Calculated properties

optB88-vdW//rev-vdW-DF2 run on Al(C2H5)2F adsorbed on Al-terminated Al3Ti(110) (remark: the same calculation in rev-vdW-DF2 missed its lab check; some starts fell apart, so it may be short-lived) finished: adsorption energy (negative if bound) = -1.43 eV, formation energy (against Al(s), CH4(g), HF(g) and H2(g)) = -0.16 eV
ωB97M-V//ωB97X-D3(BJ) run on gaseous NiCl2(NCMe)⁺, cation of: (acetonitrile)dichloronickel (remark: spin-contaminated) finished: ground-state spin multiplicity = 2
RPBE run on diffusion of the Si vacancy along the metastable form of the coincidence interface of C54 TiSi2(001) with N-terminated wurtzite AlN(000-1), matched at 4:9 surface cells, rotated by 0.1°, AlN strained by 2.5% and 1.9%, with a the shortest axis and c the longest (remark: the same calculation in r2SCAN missed its lab check; an idealized interface; the clean interface may be only metastable) finished: segregation energy from the same defect in bulk TiSi2 (negative if bound) = -2.28 eV
DFT-r2SCAN run on ferroelectric orthorhombic phase of HfO₂ with 6.25% Ce on cation sites, the dopants filling neighbouring cation layers perpendicular to [010] one after another, stress-free, Hf30Ce2O64 cell, single domain, axis 1 the long one and 3 along the polarization as counted from fluorite (remark: not checked against measurements) finished: elastic constant C11 = 372 GPa, elastic constant C22 = 405 GPa, elastic constant C33 = 396 GPa, elastic constant C23 = 133 GPa, elastic constant C13 = 110 GPa, elastic constant C12 = 146 GPa
r2SCAN molecular dynamics run on bare Pt(111), one impact of a neutral 4 eV Xe atom, incident at 45° from the normal, on a line that passes 1.17 Å from Pt at the top and 1.94 Å from Pt at the top, slab at 0 K, depths below the host's highest atom, negative above it (remark: one trajectory, not a mean) finished: gain in potential energy (at 401.3 fs) = 0.65 eV, gain in potential energy (at 443.3 fs) = 0.73 eV
HSE06 on r2SCAN+rVV10 geometries run on TiO₂ anatase, (101) film at +0.5% biaxial strain, space group C2/m (remark: not checked against measurements) finished: calculated band gap = 3.7 eV
r2SCAN + T-matrix and Boltzmann transport run on zinc-blende Ge₀.₅Si₀.₅, interstitial boron, ordered model, charge +1, no free-carrier scattering (remark: this method missed its lab check on dopants that give free carriers; the real, disordered material conducts heat much less well) finished: threshold defect concentration (lowering the lattice thermal conductivity at 300 K by 10%) = 1.1e+19 cm⁻³, threshold defect concentration (lowering the lattice thermal conductivity at 300 K by 50%) = 2.4e+20 cm⁻³
DFT-HSE06 run on low quartz (SiO₂), magnesium–boron complex (Mg_Si–B_Si), charge -2, spin 1/2, about C1 symmetry, nucleus: O with 1 B at 1.46 Å and 1 Si at 1.59 Å, 2.31 Å from the atom with the most spin finished: principal ¹⁷O hyperfine value (smallest in size) = 5.89 MHz, principal ¹⁷O hyperfine value (middle in size) = 6.35 MHz, principal ¹⁷O hyperfine value (largest in size) = -23.6 MHz, core-polarization part of the isotropic ¹⁷O hyperfine coupling = 8.01 MHz
r2SCAN + T-matrix and Boltzmann transport run on c-BAs, carbon substitutional on arsenic, charge -1, no free-carrier scattering, 1e20 defects/cm³ (remark: this method missed its lab check on dopants that give free carriers) finished: lattice thermal conductivity at 200 K = 298 W/(m K), lattice thermal conductivity at 400 K = 180 W/(m K), lattice thermal conductivity at 600 K = 140 W/(m K)
harmonic transition-state theory on optB88-vdW//rev-vdW-DF2 run on reaction CH2N* → CH2* + N* on Si-terminated ZrSi2(021) (axes c < a < b) (remark: the same calculation in rev-vdW-DF2 missed its lab check on barriers) finished: log10 of the forward rate constant in s⁻¹ (200 °C) = 5.2, log10 of the forward rate constant in s⁻¹ (300 °C) = 6.6, log10 of the forward rate constant in s⁻¹ (400 °C) = 7.6, log10 of the backward rate constant in s⁻¹ (300 °C, per site at unit coverages) = 0.7
optB88-vdW//r2SCAN+rVV10 run on bare TiN(100), (1-ethyl-1,4-cyclohexadiene)(ethylbenzene)ruthenium adsorbed, 1.16 nm² cell (remark: not checked against measurements; a lower, reacted state exists; crowded by its periodic images) finished: molecular adsorption energy (negative if bound) = -1.31 eV
DFT-PBEsol run on perovskite BaTiO3 with 5 Sn for Ti in 8 formula units, one quasi-random cell, stress-free, space group Amm2, pseudocubic axes a ≤ b ≤ c, single domain at 0 K and fixed strain (remark: not checked against measurements) finished: permittivity between fields of ±1 MV/cm (along a) = 30.2, polarization induced by 1 MV/cm (along a) = 2.58 μC/cm², energy density stored at 1 MV/cm (along a) = 1.29 J/cm³
PBE0-D3(BJ)//ωB97X-D3(BJ) run on gaseous GaCl2(OiPr), name: dichloro(isopropoxo)gallium (remark: not checked against measurements; the ion is at best metastable) finished: adiabatic ionization energy = 9.48 eV
DFT-r2SCAN run on an O vacancy with added S near the interface of amorphous Al2O3 on amorphous InGaZnO4, 0.7 Å into the amorphous InGaZnO4 from interface 2 (remark: one site in one model; a lower structure may be missing; not checked against measurements) finished: binding energy (positive if bound) relative to a free S atom (Fermi level at the CBM of amorphous InGaZnO4) = 3.87 eV
PBEsol on r2SCAN geometries run on bare Ru(0001), recoil ejection of Ru from the surface, kick along the outward normal to the Ru atom, which has 9 Ru-Ru bonds to the surface and is outermost, 0.76 nm² cell at 0 K (remark: the same calculation in r2SCAN missed its lab check on differences between elements' cohesive energies) finished: frozen-atom removal energy (to take neutral Ru far away with every atom frozen) = 9.72 eV
ωB97M-V//ωB97X-D3(BJ) run on gaseous PtF5, name: platinum pentafluoride (remark: not checked against measurements; far from the other functionals) finished: adiabatic ionization energy = 13.25 eV
transition-state theory with Eckart tunneling on r2SCAN-D4//ωB97X-D3(BJ) run on the gas-phase ligand exchange Ru(CH3)Cp(CO)2 + BH3 → RuHCp(CO)2 + BH2CH3 (remark: not checked against measurements) finished: log10 of the rate constant in cm³ molecule⁻¹ s⁻¹ (100 °C, high-pressure limit) = -24.4, log10 of the rate constant in cm³ molecule⁻¹ s⁻¹ (200 °C, high-pressure limit) = -22.1, log10 of the rate constant in cm³ molecule⁻¹ s⁻¹ (300 °C, high-pressure limit) = -20.6, log10 of the rate constant in cm³ molecule⁻¹ s⁻¹ (400 °C, high-pressure limit) = -19.5
r2SCAN+rVV10 run on bare TiSi₂ (C54) (001), reaction MoCp2H2 → C10H11Mo* + H* (by C-H scission, with further changes of bonds; MoCp2H2 = bis(cyclopentadienyl)dihydridomolybdenum), 1.57 nm² cell (remark: this method missed its lab check on barriers; a higher saddle may lie on the way; the slab has a lower form) finished: transition-state energy (relative to the separated reactants) = -1.78 eV
r2SCAN+rVV10 run on EtSH adsorbed on bare Si(100), with buckled dimers (p(2×2)), coverage 0.85 per nm², intact (remark: at best metastable, as a reacted form is lower in r2SCAN+rVV10) finished: net Bader charge on the adsorbate = -0.02 e, vacuum level shift on adsorption = -0.73 eV
DFT-r2SCAN run on amorphous 3:2:1 indium-gallium-zinc oxide, H atom (neighbours Ga at 1.91 Å (which has 4 O), In at 2.43 Å (4 O); nearest O at 2.13 and 2.41 Å) with the most spin in its sphere at interstitial H (charge 0; as H on metal; nearest metals Ga at 1.9 Å, In at 2.4 Å, In at 2.5 Å, In at 2.6 Å and Ga at 2.9 Å) (remark: a learned potential made the glass; this form is never the stable one in HSE06) finished: net s spin on the atom (in its PAW sphere) = 0.272 electrons
PBEsol with a finer k-mesh on r2SCAN+rVV10 geometries run on a shorted capacitor of polar (Pca21) Hf0.5Zr0.5O2 (001) between W(110) electrodes, 8 cation planes thick, ordered alloy, bcc W strained to fit the film, abrupt single-domain model, polarization counted from cubic fluorite, with 1/2 H added for each outermost cation at its top interface, polarized toward the top interface (remark: not checked against measurements; includes any change in the interface's reconstruction) finished: energy change from the stoichiometric interface (relative to H2 at 0 K, uncorrected) = -0.71 eV per H added
vdW-DF2 run on adsorbed HI on bare Mo(110), coverage 0.89 per nm², intact (remark: at best metastable, as a reacted form is lower in r2SCAN+rVV10) finished: shortest bond from adsorbate I to surface Mo = 3.00 Å
ωB97M-V//ωB97X-D3(BJ) run on SnCl + I channel of gas-phase SnClI dissociation (remark: not checked against measurements) finished: bond dissociation energy at 0 K = 2.59 eV
PBEsol (partly with r2SCAN force constants) + T-matrix and Boltzmann transport run on rhombohedral ZnInGaO₄ (space group R3m), lanthanum substitutional on zinc, ordered model, charge +1, no free-carrier scattering, 1e20 defects/cm³ (remark: the same calculation in r2SCAN missed its lab check on dopants that give free carriers; the defect's scattering is probably a little low; the real, disordered material conducts heat much less well) finished: mean phonon-defect scattering rate from the force-constant change alone (0.5 THz) = 0.22 ns⁻¹, mean phonon-defect scattering rate from the force-constant change alone (1 THz) = 3.8 ns⁻¹, mean phonon-defect scattering rate from the force-constant change alone (1.5 THz) = 52 ns⁻¹, mean phonon-defect scattering rate from the force-constant change alone (2 THz) = 160 ns⁻¹, mean phonon-defect scattering rate from the force-constant change alone (3 THz) = 80 ns⁻¹, mean phonon-defect scattering rate from the force-constant change alone (4 THz) = 40 ns⁻¹
r2SCAN+rVV10 run on wurtzite Al₀.₇₅Sc₀.₂₅N doped with 16.7% Ga on the cation sites, (0001) film at -2% biaxial strain, one quasi-random Al28Sc12Ga8N48 cell, uniform polarization reversal through the layered hexagonal structure finished: volume per cation site (at the transition state) = 20.33 Å³, c/a ratio (at the transition state) = 1.484, calculated band gap (at the transition state) = 2.4 eV
rev-vdW-DF2 run on the reaction AlCpI2* → AlI2* + (Cp)* on Al-terminated Al3Ta(110) (remark: this method missed its lab check) finished: activation barrier from the adsorbed reactant = 0.48 eV, energy of the transition state relative to the gas-phase reactant = -2.13 eV
B2GP-PLYP-D3(BJ)//ωB97X-D3(BJ) run on gas-phase dissociative ionization e⁻ + B(tBu)Cl2 → BCl2 + tBu⁺ + 2 e⁻ (remark: not checked against measurements) finished: thermochemical threshold energy at 0 K = 10.78 eV
PBEsol on HSE06 geometries run on monoclinic ZrO₂, hydrogen–vacancy complex (Hᵢ–V_O), charge -2, spin 1/2, on the O site with 4 Zr at a mean 2.21 Å, about C1 symmetry, nucleus: Zr with 1 H at 1.98 Å and 6 O at 2.12 to 2.31 Å, 3.28 Å from the atom with the most spin (remark: not checked against measurements) finished: quadrupole coupling eQVzz/h of ⁹¹Zr = -13.6 MHz
HSE06 on r2SCAN geometries run on amorphous In-Ga-Zn oxide (In:Ga:Zn = 1:3:6), O atom (neighbours Ga at 1.85 Å (which has 4 O), Zn at 1.97 Å (5 O), Zn at 1.99 Å (4 O), Zn at 2.19 Å (5 O); 2.39 Å from the defect) at interstitial H (charge 0; as H on metal; nearest metals Zn at 1.8 Å, Zn at 2.4 Å, Ga at 2.7 Å, Ga at 2.8 Å and In at 3.3 Å) (remark: a learned potential made the glass; the structure isn't a minimum in HSE06; this form is never the stable one in HSE06) finished: net s spin on the atom (in its PAW sphere) = 0.006 electrons, net p spin on the atom (in its PAW sphere) = 0.089 electrons
LAK ΔSCF on r2SCAN geometries run on Ga-Zn-O in the amorphous phase (Ga:Zn at. ratio 1:2), O atom (neighbours Ga at 1.82 Å (which has 4 O), Zn at 2.00 Å (4 O), Zn at 2.09 Å (5 O), Ga at 2.14 Å (5 O); 3.15 Å from the defect) at an O vacancy holding two H (charge 0; as two H on metals; the missing O was bonded to 2 Ga and 1 Zn; nearest metals Ga at 1.8 Å, Zn at 2.0 Å, Zn at 2.5 Å, Zn at 2.6 Å and Zn at 3.5 Å) (remark: not checked against measurements; a learned potential made the glass; includes a lasting rearrangement of the glass) finished: core-level O 1s binding-energy shift (relative to its element's mean in the defect-free film) = 0.09 eV
RPBE//r2SCAN+rVV10 run on Rh(111) surface carrying 12.1 adsorbed hydrogen atoms per nm², with no termination before adsorption, reaction 1/2 H2(g) → H(surface), 0.75 nm² cell (remark: r2SCAN+rVV10 missed its lab check; its electronic state is in doubt; r2SCAN+rVV10's magnetism here may be an artefact) finished: mean reaction energy (from zero up to this coverage) = -0.33 eV, mean reaction energy (from 8.0 per nm² up to this coverage) = -0.30 eV
r2SCAN with semicore states run on amorphous In-Ga-Zn oxide (In:Ga:Zn = 5:1:6), O atom (bonded to 2 In and 1 Zn at 1.86 to 2.08 Å), defect-free, quenched sample 1 (remark: such values missed their lab check; a learned potential made the glass) finished: quadrupole coupling C_Q of ¹⁷O = 3.21 MHz